First-principles data

When the scandium nickel gallium nitride ScNiGaN in P4/nmm, #129 is calculated with r2SCAN, the shear modulus G is 60.3 GPa, the Young's modulus E is 160 GPa, the ν is 0.32, the crystal density is 6.02 g/cm³, the bulk modulus B is 150 GPa and the A^U is 0.58. We ran r2SCAN+rVV10 on Rb3Mg2Br2Cl5 in I4/mmm, #139 and found that its shear modulus G is 13.1 GPa, its Young's modulus E is 33.9 GPa, its ν is 0.30, its crystal density is 3.21 g/cm³, its bulk modulus B is 28.3 GPa and its A^U is 1.4. We ran r2SCAN on LaCoIr2Al4 in R-3m and found that its shear modulus G is 71.3 GPa, its Young's modulus E is 179 GPa, its ν is 0.26, its crystal density is 8.47 g/cm³, its bulk modulus B is 118 GPa and its A^U is 0.74. We ran r2SCAN on apatite-type Pb5(PO4)3F and found that its shear modulus G is 27.9 GPa, its Young's modulus E is 74.4 GPa, its ν is 0.33, its crystal density is 7.08 g/cm³, its bulk modulus B is 73.3 GPa and its A^U is 0.12. When the strontium platinum fluoride SrPtF6 in R-3m, #166 is calculated with r2SCAN, the shear modulus G is 24.6 GPa, the Young's modulus E is 65.6 GPa, the ν is 0.33, the crystal density is 6.19 g/cm³, the bulk modulus B is 64.7 GPa and the A^U is 1.2. When the barium palladium tin arsenide Ba2Pd6SnAs in R-3m, #166 is calculated with r2SCAN, the shear modulus G is 20.9 GPa, the Young's modulus E is 58.0 GPa, the ν is 0.39, the crystal density is 7.99 g/cm³, the bulk modulus B is 84.7 GPa and the A^U is 1.4. In experiments on ZrF4(H2O)3 (P-1), the density is 2.792 g/cm³ (single crystal). When ZrF4·3H2O in P21/c, #14 is calculated with r2SCAN+rVV10, the shear modulus G is 13.8 GPa, the Young's modulus E is 36.2 GPa, the ν is 0.31, the crystal density is 2.87 g/cm³, the bulk modulus B is 26.1 GPa and the A^U is 4.4. We ran r2SCAN+U on Mn3Cr3O8 in C2/m and found that its shear modulus G is 61.0 GPa, its Young's modulus E is 164 GPa, its ν is 0.35, its crystal density is 4.90 g/cm³, its bulk modulus B is 180 GPa and its A^U is 0.65.